Computed values

- SrBi2O3(TeO3) [R3]: r2SCAN meta-GGA strontium electric field gradient (Vzz) -0.54 ×10²¹ V/m², Sr-site field-gradient asymmetry parameter 0.00, Sr quadrupolar coupling magnitude 4.02 MHz, highest pure quadrupole resonance frequency of strontium 0.670 MHz, tellurium electric field gradient (Vzz) -51.4 ×10²¹ V/m², Te-site field-gradient asymmetry parameter 0.00
- ZnV₃O₈ [Iba2]: r2SCAN+U zinc electric field gradient (Vzz) 1.95 ×10²¹ V/m², Zn-site field-gradient asymmetry parameter 0.75, Zn quadrupolar coupling magnitude 5.74 MHz, highest pure quadrupole resonance frequency of zinc 1.58 MHz
- C14H8N6O2 [P21/c]: r2SCAN+rVV10 oxygen electric field gradient (Vzz) 13.5 ×10²¹ V/m², O-site field-gradient asymmetry parameter 0.05, O quadrupolar coupling magnitude 8.35 MHz, highest pure quadrupole resonance frequency of oxygen 2.50 MHz
- CaCr₄S₈ [R3̄m]: r2SCAN meta-GGA calcium electric field gradient (Vzz) -1.54 ×10²¹ V/m², Ca-site field-gradient asymmetry parameter 0.00, Ca quadrupolar coupling magnitude 1.51 MHz, highest pure quadrupole resonance frequency of calcium 0.325 MHz
- Ba₃SrIr₂O₉ [C2/c]: r2SCAN meta-GGA strontium electric field gradient (Vzz) 1.92 ×10²¹ V/m², Sr-site field-gradient asymmetry parameter 0.85, Sr quadrupolar coupling magnitude 14.2 MHz, highest pure quadrupole resonance frequency of strontium 2.22 MHz
- CdC₅ONH₅Cl₂ [C2/c]: r2SCAN+rVV10 nitrogen electric field gradient (Vzz) -3.85 ×10²¹ V/m², N-site field-gradient asymmetry parameter 0.32, N quadrupolar coupling magnitude 1.90 MHz, highest pure quadrupole resonance frequency of nitrogen 1.58 MHz, cadmium electric field gradient (Vzz) -3.78 ×10²¹ V/m², Cd-site field-gradient asymmetry parameter 0.85
- La₂N₂Se [C2/c]: r2SCAN meta-GGA lanthanum electric field gradient (Vzz) -10.2 ×10²¹ V/m², La-site field-gradient asymmetry parameter 0.84, La quadrupolar coupling magnitude 50.6 MHz, highest pure quadrupole resonance frequency of lanthanum 10.0 MHz, nitrogen electric field gradient (Vzz) 5.11 ×10²¹ V/m², N-site field-gradient asymmetry parameter 0.22
- NiCrTe₄ [P2/m]: r2SCAN+rVV10 nickel electric field gradient (Vzz) 1.64 ×10²¹ V/m², Ni-site field-gradient asymmetry parameter 0.11, Ni quadrupolar coupling magnitude 6.44 MHz, highest pure quadrupole resonance frequency of nickel 3.22 MHz, chromium electric field gradient (Vzz) 0.92 ×10²¹ V/m², Cr-site field-gradient asymmetry parameter 0.31
- Sc3Rh2Si4 [C2/m]: r2SCAN meta-GGA rhodium electric field gradient (Vzz) 5.66 ×10²¹ V/m², Rh-site field-gradient asymmetry parameter 0.96
- CaYSi3 [Cmcm]: r2SCAN meta-GGA calcium electric field gradient (Vzz) 0.65 ×10²¹ V/m², Ca-site field-gradient asymmetry parameter 0.92, Ca quadrupolar coupling magnitude 0.644 MHz, highest pure quadrupole resonance frequency of calcium 0.126 MHz, yttrium electric field gradient (Vzz) -0.96 ×10²¹ V/m², Y-site field-gradient asymmetry parameter 0.52
- Ti₂V₃Co [R3̄m]: r2SCAN meta-GGA titanium electric field gradient (Vzz) -2.91 ×10²¹ V/m², Ti-site field-gradient asymmetry parameter 0.00, Ti quadrupolar coupling magnitude 17.4 MHz, highest pure quadrupole resonance frequency of titanium 3.72 MHz, vanadium electric field gradient (Vzz) -0.92 ×10²¹ V/m², V-site field-gradient asymmetry parameter 0.47
- C₉H₇NO₄Zn [C2/c]: r2SCAN+rVV10 nitrogen electric field gradient (Vzz) -5.61 ×10²¹ V/m², N-site field-gradient asymmetry parameter 0.17, N quadrupolar coupling magnitude 2.77 MHz, highest pure quadrupole resonance frequency of nitrogen 2.20 MHz, zinc electric field gradient (Vzz) 5.03 ×10²¹ V/m², Zn-site field-gradient asymmetry parameter 0.63
- KTlGa2Br8 [R-3]: r2SCAN+rVV10 potassium electric field gradient (Vzz) 0.00 ×10²¹ V/m², thallium electric field gradient (Vzz) -6.25 ×10²¹ V/m², Tl-site field-gradient asymmetry parameter 0.00, gallium electric field gradient (Vzz) -1.15 ×10²¹ V/m², Ga-site field-gradient asymmetry parameter 0.00, Ga quadrupolar coupling magnitude 4.75 MHz
- YAg₂ [I4/mmm]: r2SCAN meta-GGA yttrium electric field gradient (Vzz) 0.86 ×10²¹ V/m², Y-site field-gradient asymmetry parameter 0.00, silver electric field gradient (Vzz) -2.44 ×10²¹ V/m², Ag-site field-gradient asymmetry parameter 0.00
- Ba5Ga2Sn5 [C2/m]: r2SCAN meta-GGA gallium electric field gradient (Vzz) 6.44 ×10²¹ V/m², Ga-site field-gradient asymmetry parameter 0.04, Ga quadrupolar coupling magnitude 26.6 MHz, highest pure quadrupole resonance frequency of gallium 13.3 MHz
- RbNaZnBr₄ [P2₁/m]: r2SCAN+rVV10 rubidium electric field gradient (Vzz) -2.35 ×10²¹ V/m², Rb-site field-gradient asymmetry parameter 0.33, Rb quadrupolar coupling magnitude 7.57 MHz, highest pure quadrupole resonance frequency of rubidium 3.85 MHz, sodium electric field gradient (Vzz) -0.53 ×10²¹ V/m², Na-site field-gradient asymmetry parameter 0.26